Computed values

GaAl2AsSb2 (P3m1, trigonal) by MS2 -> calculated band gap 0.55 eV